Computed values

sodium iron oxide NaFe$_3$O$_6$ (R3, rhombohedral) by DFT-r2SCAN -> magnetic moment 0.3 μ_B/atom